{"formula": "HfMoN2", "sg": "Imm2", "xc": "PET-OMat-S (machine-learned potential)", "Voigt–Reuss–Hill shear modulus [GPa]": 154.4, "VRH Young's modulus [GPa]": 391.8, "ν_VRH": 0.269, "longitudinal wave velocity of the polycrystalline aggregate [km s⁻¹]": 6.562, "transverse wave speed c_T in a polycrystalline solid [km s⁻¹]": 3.691, "Debye temperature from elastic constants [K]": 548.5}
{"formula": "Sc3InN4", "sg": "R-3m", "xc": "PBEsol", "Voigt–Reuss–Hill shear modulus [GPa]": 133.7, "VRH Young's modulus [GPa]": 329.5, "C11 [GPa]": 411.0, "C12 [GPa]": 110.7, "C13 [GPa]": 101.2}
{"formula": "ScGa3O6", "sg": "R3", "xc": "MACE-MPA-0+D3(BJ) (machine-learned potential)", "Voigt–Reuss–Hill shear modulus [GPa]": 77.96, "VRH Young's modulus [GPa]": 205.7, "C11 [GPa]": 330.1, "C12 [GPa]": 163.5, "C13 [GPa]": 117.3, "C33 [GPa]": 270.8}
{"formula": "InGa2Al3Sb6", "sg": "P31m", "xc": "PBE", "Voigt–Reuss–Hill shear modulus [GPa]": 26.65, "VRH Young's modulus [GPa]": 66.90, "C11 [GPa]": 85.29, "C12 [GPa]": 29.91, "C13 [GPa]": 20.54}
{"formula": "PdAuSn8", "sg": "C222", "xc": "PET-OMat-S (machine-learned potential)", "Voigt–Reuss–Hill shear modulus [GPa]": 15.65, "VRH Young's modulus [GPa]": 42.52}
{"formula": "Mg5SeTe4", "sg": "R3m", "xc": "MACE-MPA-0 (machine-learned potential)", "Voigt–Reuss–Hill shear modulus [GPa]": 12.91, "VRH Young's modulus [GPa]": 34.89, "C11 [GPa]": 60.04, "C12 [GPa]": 30.41, "C13 [GPa]": 26.26, "C33 [GPa]": 65.74}
{"formula": "SnSi3O8", "sg": "C2", "xc": "SevenNet-0 (machine-learned potential)", "Voigt–Reuss–Hill shear modulus [GPa]": 24.57, "VRH Young's modulus [GPa]": 43.54}
{"formula": "InBP2", "sg": "P-4m2", "xc": "revPBE", "Voigt–Reuss–Hill shear modulus [GPa]": 53.88, "VRH Young's modulus [GPa]": 133.8, "C11 [GPa]": 162.5, "C12 [GPa]": 27.81, "C13 [GPa]": 55.68}
{"formula": "NbMo3N4", "sg": "P-6m2", "xc": "PET-OMat-S (machine-learned potential)", "Voigt–Reuss–Hill shear modulus [GPa]": 213.1, "VRH Young's modulus [GPa]": 530.1, "C11 [GPa]": 578.3, "C12 [GPa]": 213.7, "C13 [GPa]": 197.5, "C33 [GPa]": 741.5}
{"formula": "SrTaNO2", "sg": "C2/m", "xc": "r2SCAN+SOC", "Voigt–Reuss–Hill shear modulus [GPa]": 110.6, "VRH Young's modulus [GPa]": 278.5, "ν_VRH": 0.259, "longitudinal wave velocity of the polycrystalline aggregate [km s⁻¹]": 6.547, "transverse wave speed c_T in a polycrystalline solid [km s⁻¹]": 3.735}
{"formula": "BC8 Si", "experiment": "Si (Fd-3m): shear modulus = 64 GPa (300 K), Young's modulus = 163 GPa (single crystal, listed for {111} crack plane), microindentation hardness = 1150 kgf/mm², or 11.28 GPa; Si (diamond structure, Fd-3m): longitudinal speed of sound = 8433 m/s; Si (phase not stated): Poisson's ratio = 0.22 (isotropic average)", "xc": "SCC-DFTB (tight binding)", "Voigt–Reuss–Hill shear modulus [GPa]": 59.27, "VRH Young's modulus [GPa]": 148.6, "relative total energy (C2/m phase taken as zero) [meV atom⁻¹]": 104.9, "ν_VRH": 0.254, "empirical Vickers hardness estimate [GPa]": 8.949, "longitudinal wave velocity of the polycrystalline aggregate [km s⁻¹]": 8.447}
{"formula": "Pb2SSe", "sg": "P4/mmm", "xc": "PET-OMat-S (machine-learned potential)", "Voigt–Reuss–Hill shear modulus [GPa]": 24.53, "VRH Young's modulus [GPa]": 63.51, "relative total energy (C2/m phase taken as zero) [meV atom⁻¹]": 6.81, "ν_VRH": 0.294, "longitudinal wave velocity of the polycrystalline aggregate [km s⁻¹]": 3.323, "transverse wave speed c_T in a polycrystalline solid [km s⁻¹]": 1.794}
{"formula": "LuScAl2O6", "sg": "Fm-3m", "xc": "MACE-MPA-0 (machine-learned potential)", "Voigt–Reuss–Hill shear modulus [GPa]": 136.3, "VRH Young's modulus [GPa]": 335.6, "C11 [GPa]": 405.9, "C12 [GPa]": 108.8, "C44 [GPa]": 128.8}
{"formula": "TiWO4", "sg": "Cmmm", "xc": "PET-MAD-S 1.6 (machine-learned potential)", "Voigt–Reuss–Hill shear modulus [GPa]": 88.33, "VRH Young's modulus [GPa]": 236.2}
{"formula": "RuPt2Ni3Si3", "sg": "Amm2", "xc": "SevenNet-l3i5 (machine-learned potential)", "Voigt–Reuss–Hill shear modulus [GPa]": 55.31, "VRH Young's modulus [GPa]": 153.6}
{"formula": "HfZrNbN3", "sg": "P3m1", "xc": "PET-MAD-S 1.6 (machine-learned potential)", "Voigt–Reuss–Hill shear modulus [GPa]": 113.1, "VRH Young's modulus [GPa]": 290.0, "C11 [GPa]": 363.1, "C12 [GPa]": 131.6, "C13 [GPa]": 169.6, "C33 [GPa]": 325.8}
{"formula": "fluorite-type NiSi2", "xc": "PET-OMat-S (machine-learned potential)", "Voigt–Reuss–Hill shear modulus [GPa]": 39.22, "VRH Young's modulus [GPa]": 107.7, "C11 [GPa]": 178.3, "C12 [GPa]": 122.8, "C44 [GPa]": 49.44, "ν_VRH": 0.373}
{"formula": "cubic diamond (C)", "experiment": "shear modulus = 535 GPa (diamond), Young's modulus = 1100 GPa (diamond), C11 = 1040 GPa (diamond, single crystal, 298 K), C12 = 125 GPa (cubic, single crystal), C44 = 577 GPa (diamond, 293 K)", "xc": "PBE", "Voigt–Reuss–Hill shear modulus [GPa]": 518.5, "VRH Young's modulus [GPa]": 1113, "C11 [GPa]": 1050, "C12 [GPa]": 126.1, "C44 [GPa]": 559.9}
{"formula": "PbZnSSe", "sg": "P3m1", "xc": "PET-MAD-S 1.6 (machine-learned potential)", "Voigt–Reuss–Hill shear modulus [GPa]": 10.01, "VRH Young's modulus [GPa]": 25.87, "C11 [GPa]": 82.04, "C12 [GPa]": 24.81, "C13 [GPa]": 4.35, "C33 [GPa]": 16.28}
{"formula": "NaCl-type InTe", "xc": "PET-MAD-S 1.6 (machine-learned potential)", "Voigt–Reuss–Hill shear modulus [GPa]": 14.71, "VRH Young's modulus [GPa]": 39.32, "C11 [GPa]": 71.50, "C12 [GPa]": 24.52, "C44 [GPa]": 10.65, "ν_VRH": 0.337}
{"formula": "NaCsGeCl6", "sg": "F-43m", "xc": "PET-MAD-S 1.6 (machine-learned potential)", "Voigt–Reuss–Hill shear modulus [GPa]": 9.26, "VRH Young's modulus [GPa]": 23.77, "C11 [GPa]": 36.06, "C12 [GPa]": 9.49, "C44 [GPa]": 7.24, "ν_VRH": 0.284}
{"formula": "PtPdFe2", "sg": "C2/m", "xc": "EAM (force field)", "Voigt–Reuss–Hill shear modulus [GPa]": 53.48, "VRH Young's modulus [GPa]": 146.6, "ν_VRH": 0.371, "longitudinal wave velocity of the polycrystalline aggregate [km s⁻¹]": 4.422, "transverse wave speed c_T in a polycrystalline solid [km s⁻¹]": 2.003, "Debye temperature from elastic constants [K]": 286.9}
{"formula": "NbMoN2", "sg": "P-3m1", "xc": "PET-MAD-S 1.6 (machine-learned potential)", "Voigt–Reuss–Hill shear modulus [GPa]": 147.4, "VRH Young's modulus [GPa]": 373.1, "C11 [GPa]": 449.4, "C12 [GPa]": 201.4, "C13 [GPa]": 135.3, "C33 [GPa]": 548.2}
{"formula": "Hf3Zr2CN4", "sg": "Immm", "xc": "MACE-MPA-0 (machine-learned potential)", "Voigt–Reuss–Hill shear modulus [GPa]": 157.9, "VRH Young's modulus [GPa]": 398.2, "ν_VRH": 0.261, "longitudinal wave velocity of the polycrystalline aggregate [km s⁻¹]": 6.698, "transverse wave speed c_T in a polycrystalline solid [km s⁻¹]": 3.808, "Debye temperature from elastic constants [K]": 550.7}